First-principles data

r2SCAN+rVV10 predicts that one Kr atom in GeSe$_2$ with an amorphous structure (guest stationary in the most stable position of one cell, its centre 3.34 Å from the nearest atom of the empty glass, nearest guest–host pair Kr–Se at 3.67 Å) (remark: a learned potential made the glass) has a Bader charge of Kr of -0.03 e, a largest displacement of an atom of the glass of 0.34 Å and a strain energy of the glass of 0.05 eV.